{"compound": "Cu2Au4Sr3", "space_group": "C2/m", "system": "V_Cu^0, 27-atom cell", "method": "DFT (r2SCAN)", "mean radial displacement of the defect's first coordination shell (positive outward) [Å]": 0.037, "displacement d_max of the most displaced host atom [Å]": 0.044}
{"compound": "Sr2IrNi", "space_group": "R3m", "system": "neutral Sr vacancy (site 2 of 2), 28-atom cell", "method": "DFT (r2SCAN)", "mean radial displacement of the defect's first coordination shell (positive outward) [Å]": -0.007, "displacement d_max of the most displaced host atom [Å]": 0.040}
{"compound": "Ir2Ni", "space_group": "Pnma", "system": "neutral Ir vacancy (site 2 of 2), 24-atom cell", "method": "DFT (r2SCAN)", "mean radial displacement of the defect's first coordination shell (positive outward) [Å]": -0.041, "displacement d_max of the most displaced host atom [Å]": 0.092}
{"compound": "NbKRb2O4", "space_group": "I-42m", "system": "V_K^0, 40-atom cell", "method": "DFT (r2SCAN)", "mean radial displacement of the defect's first coordination shell (positive outward) [Å]": 0.920, "displacement d_max of the most displaced host atom [Å]": 0.927}